Computed values

compound & case & method & remark & result \\
\hline
aqueous deprotonation with ligand loss [Sn(HSO$_{4}$)(H$_{2}$O)$_{4}$]⁺ → [Sn(SO$_{4}$)(H$_{2}$O)$_{3}$] + H$_{2}$O + H⁺ & ligand, in any protonation state: sulfate & PBE0-D3(BJ)/SMD//B3LYP-D4 with no outer waters and a literature proton hydration energy & the same calculation in ωB97M-V/SMD missed its lab check; the method's mean absolute error on like measurements is 4.1 log units & acid dissociation exponent at 25 °C -5.8 \\
aqueous deprotonation with ligand loss [Cd(C$_{6}$H$_{5}$O$_{2}$)(H$_{2}$O)$_{4}$]⁺ → [Cd(C$_{6}$H$_{4}$O$_{2}$)(H$_{2}$O)$_{3}$] + H$_{2}$O + H⁺ & ligand, in any protonation state: catecholate & r2SCAN-D4/SMD//B3LYP-D4 with 12 explicit outer waters & the same calculation in ωB97M-V/SMD missed its lab check; the method's mean absolute error on like measurements is 2.6 log units & acid dissociation exponent at 25 °C 4.4 \\
loss of H⁺ from [Fe(CH$_{2}$N$_{5}$)(H$_{2}$O)$_{5}$]⁺ to give [Fe(CH$_{2}$N$_{5}$)(OH)(H$_{2}$O)$_{4}$] in water & ligand, in any protonation state: 5-aminotetrazolate & PBE0-D3(BJ)/SMD//B3LYP-D4 with no outer waters and a literature proton hydration energy & the same calculation in ωB97M-V/SMD missed its lab check; the method's mean absolute error on like measurements is 4.1 log units & acid dissociation exponent at 25 °C 11.3 \\
formation of neutral [Pb(C$_{5}$H$_{7}$O$_{2}$)(OH)] from [Pb(C$_{5}$H$_{7}$O$_{2}$)(H$_{2}$O)$_{3}$]⁺ in aqueous solution with release of H⁺ and 2 H$_{2}$O & ligand, in any protonation state: acetylacetonate & ωB97M-V/SMD//B3LYP-D4 with 12 explicit outer waters & this method missed its lab check; the method's mean absolute error on like measurements is 1.6 log units & acid dissociation exponent at 25 °C 9.2; standard Gibbs free energy change for the reaction at 25 °C 52.4 kJ/mol \\
acid–base equilibrium [Ru(C$_{2}$H$_{3}$N$_{3}$)$_{2}$(H$_{2}$O)$_{4}$]³⁺ ⇌ H⁺ + [Ru(C$_{2}$H$_{3}$N$_{3}$)$_{2}$(OH)(H$_{2}$O)$_{3}$]²⁺ in aqueous medium & ligand, in any protonation state: 1,2,4-triazole & LC-ωPBE-D3(BJ)/SMD//B3LYP-D4 with no outer waters and a literature proton hydration energy & the same calculation in ωB97M-V/SMD missed its lab check; the method's mean absolute error on like measurements is 4.1 log units & acid dissociation exponent at 25 °C -2.2 \\
loss of H⁺ from [Fe(C$_{2}$H$_{3}$O$_{2}$)(H$_{2}$O)$_{5}$]⁺ to give [Fe(C$_{2}$H$_{3}$O$_{2}$)(OH)(H$_{2}$O)$_{4}$] in water & ligand, in any protonation state: acetate & ωB97M-V/SMD//B3LYP-D4 with 12 explicit outer waters & this method missed its lab check; the method's mean absolute error on like measurements is 1.6 log units; a structure keeps a stray imaginary mode & acid dissociation exponent at 25 °C 9.1; standard Gibbs free energy change for the reaction at 25 °C 52.2 kJ/mol \\
dissociation of aqueous [B(H$_{2}$PO$_{4}$)(OH)$_{2}$] into H⁺ and [B(HPO$_{4}$)(OH)$_{2}$]⁻ & ligand, in any protonation state: phosphate & ωB97M-V/C-PCM//B3LYP-D4 with no outer waters and a literature proton hydration energy & the same calculation in ωB97M-V/SMD missed its lab check & acid dissociation exponent at 25 °C -1.1 \\
aqueous deprotonation with ligand loss [La(HO$_{2}$)$_{2}$(H$_{2}$O)$_{5}$]⁺ → [La(HO$_{2}$)$_{2}$(OH)(H$_{2}$O)$_{3}$] + H$_{2}$O + H⁺ & ligand, in any protonation state: peroxide & ωB97M-V/SMD//B3LYP-D4 with 12 explicit outer waters & this method missed its lab check; the method's mean absolute error on like measurements is 1.6 log units & acid dissociation exponent at 25 °C 12.6; standard Gibbs free energy change for the reaction at 25 °C 71.7 kJ/mol \\
loss of H⁺ from [Ru(HSO$_{4}$)(H$_{2}$O)$_{5}$]⁺ to give [Ru(SO$_{4}$)(H$_{2}$O)$_{5}$] in water & ligand, in any protonation state: sulfate & ωB97M-V/SMD//B3LYP-D4 with no outer waters and a literature proton hydration energy & this method missed its lab check; the method's mean absolute error on like measurements is 4.1 log units; a structure keeps a stray imaginary mode & acid dissociation exponent at 25 °C -4.5; standard Gibbs free energy change for the reaction at 25 °C -25.8 kJ/mol \\
aqueous deprotonation with ligand loss [Co(C$_{4}$H$_{4}$O$_{6}$)(H$_{2}$O)$_{4}$]⁺ → [Co(C$_{4}$H$_{3}$O$_{6}$)(H$_{2}$O)$_{3}$] + H$_{2}$O + H⁺ & ligand, in any protonation state: L-tartrate & ωB97M-V/C-PCM//B3LYP-D4 with no outer waters and a literature proton hydration energy & the same calculation in ωB97M-V/SMD missed its lab check & acid dissociation exponent at 25 °C -5.2 \\
[Ca(C$_{2}$O$_{4}$)(H$_{2}$O)$_{6}$](aq) + H$_{2}$O ⇌ [Ca(C$_{2}$O$_{4}$)(OH)(H$_{2}$O)$_{6}$]⁻(aq) + H⁺(aq) & ligand, in any protonation state: oxalate & ωB97M-V/SMD//B3LYP-D4 with no outer waters and a literature proton hydration energy & this method missed its lab check; the method's mean absolute error on like measurements is 4.1 log units & acid dissociation exponent at 25 °C 19.7; standard Gibbs free energy change for the reaction at 25 °C 112.3 kJ/mol \\
loss of H⁺ from [Ba(C$_{3}$H$_{3}$O$_{4}$)(H$_{2}$O)$_{8}$]⁺ to give [Ba(C$_{3}$H$_{2}$O$_{4}$)(H$_{2}$O)$_{8}$] in water & ligand, in any protonation state: malonate & LC-ωPBE-D3(BJ)/SMD//B3LYP-D4 with no outer waters and a literature proton hydration energy & the same calculation in ωB97M-V/SMD missed its lab check; the method's mean absolute error on like measurements is 4.1 log units & acid dissociation exponent at 25 °C 9.5 \\
the aqueous equilibrium [Ga(C10H13N2O8)(H2O)] ⇌ [Ga(C10H12N2O8)]⁻ + H2O + H⁺ & ligand, in any protonation state: ethylenediaminetetraacetate & r2SCAN-D4/SMD//B3LYP-D4 with 12 explicit outer waters & the same calculation in ωB97M-V/SMD missed its lab check; the method's mean absolute error on like measurements is 2.6 log units; a structure keeps a stray imaginary mode & acid dissociation exponent at 25 °C 2.5 \\
deprotonation of [Au(CH$_{3}$N$_{5}$)(OH)(H$_{2}$O)$_{2}$]²⁺ in water to give [Au(CH$_{3}$N$_{5}$)(OH)$_{2}$(H$_{2}$O)]⁺ and H⁺ & ligand, in any protonation state: 5-aminotetrazolate & ωB97M-V/SMD//B3LYP-D4 with 12 explicit outer waters plus a DLPNO-CCSD(T) correction found without them & the same calculation in ωB97M-V/SMD missed its lab check; the method's mean absolute error on like measurements is 1.9 log units & acid dissociation exponent at 25 °C -1.9 \\
the aqueous equilibrium [Au(C3H4N2)(H2O)]⁺ ⇌ [Au(C3H4N2)(OH)] + H⁺ & ligand, in any protonation state: imidazole & PBE0-D3(BJ)/SMD//B3LYP-D4 with 12 explicit outer waters & the same calculation in ωB97M-V/SMD missed its lab check; the method's mean absolute error on like measurements is 2.2 log units & acid dissociation exponent at 25 °C 4.0 \\
reaction [Sc(C$_{4}$H$_{5}$O$_{6}$)(H$_{2}$O)$_{6}$]²⁺ ⇌ [Sc(C$_{4}$H$_{4}$O$_{6}$)(H$_{2}$O)$_{4}$]⁺ + 2 H$_{2}$O + H⁺ in aqueous solution & ligand, in any protonation state: L-tartrate & ωB97M-V/SMD//B3LYP-D4 with no outer waters and a literature proton hydration energy & this method missed its lab check; the method's mean absolute error on like measurements is 4.1 log units & acid dissociation exponent at 25 °C -6.9; standard Gibbs free energy change for the reaction at 25 °C -39.6 kJ/mol \\
dissociation of aqueous [Sn(H$_{3}$SiO$_{4}$)(OH)$_{3}$(H$_{2}$O)$_{2}$] into H⁺ and [Sn(H$_{3}$SiO$_{4}$)(OH)$_{4}$(H$_{2}$O)]⁻ & ligand, in any protonation state: silicate & ωB97M-V/SMD//B3LYP-D4 with no outer waters and a literature proton hydration energy & this method missed its lab check; the method's mean absolute error on like measurements is 4.1 log units & acid dissociation exponent at 25 °C 2.2; standard Gibbs free energy change for the reaction at 25 °C 12.7 kJ/mol \\
reaction [Bi(C$_{2}$H$_{5}$NO$_{2}$)(OH)(H$_{2}$O)$_{3}$]²⁺ + H$_{2}$O = [Bi(C$_{2}$H$_{4}$NO$_{2}$)(OH)(H$_{2}$O)$_{4}$]⁺ + H⁺ in water & ligand, in any protonation state: glycinate & PBE0-D3(BJ)/SMD//B3LYP-D4 with 12 explicit outer waters & the same calculation in ωB97M-V/SMD missed its lab check; the method's mean absolute error on like measurements is 2.2 log units & acid dissociation exponent at 25 °C 1.0 \\
loss of H⁺ from [Mn(C$_{6}$H$_{5}$O$_{2}$)(H$_{2}$O)$_{4}$]⁺ to give [Mn(C$_{6}$H$_{4}$O$_{2}$)(H$_{2}$O)$_{4}$] in water & ligand, in any protonation state: catecholate & r2SCAN-D4/SMD//B3LYP-D4 with no outer waters and a literature proton hydration energy & the same calculation in ωB97M-V/SMD missed its lab check; the method's mean absolute error on like measurements is 4.0 log units & acid dissociation exponent at 25 °C 7.8 \\
loss of H⁺ from [Bi(C$_{6}$H$_{4}$O$_{2}$)(H$_{2}$O)$_{3}$]⁺ to give [Bi(C$_{6}$H$_{4}$O$_{2}$)(OH)(H$_{2}$O)$_{2}$] in water & ligand, in any protonation state: catecholate & r2SCAN-D4/SMD//B3LYP-D4 with 12 explicit outer waters & the same calculation in ωB97M-V/SMD missed its lab check; the method's mean absolute error on like measurements is 2.6 log units & acid dissociation exponent at 25 °C 2.2 \\